Calculated properties

thermal ALD of RuAl on Al-terminated RuAl(100) from Ru(EtCp)2, then Al(N(CH3)2)3, then H2, doses: 10 Pa for 2 s then 100 Pa for 10 s then 100 Pa for 10 s, with 5 s purges by a mean-field microkinetic model on rev-vdW-DF2 (worse than guessing on published processes) (remark: this model missed its lab check; depends on steps whose barriers are unknown; the model has no sink for the precursor's carbon, so any that stays limits growth; the cycles deposit an excess of the co-reactant's metal, with solid C favoured; the co-reactant alone keeps depositing its own metal; not yet steady) -> net Al growth per cycle (300 °C) 4.0 atoms/nm²
thermal ALD of CoAl on Al/Co-terminated CoAl(110) using Co(CO)3(NO), AlCl3 and H2 in sequence, doses: 10 Pa for 2 s then 100 Pa for 10 s then 100 Pa for 10 s, with 5 s purges by a mean-field microkinetic model on rev-vdW-DF2 (worse than guessing on published processes) (remark: this model missed its lab check; growth from the precursor alone may be false; the model has no sink for the precursor's carbon, so any that stays limits growth; saturation is unsure, as dense layers rebuild the surface; self-limited growth, off the film's composition, with solid Al2O3 favoured) -> net Al growth per cycle (300 °C) 0.014 atoms/nm²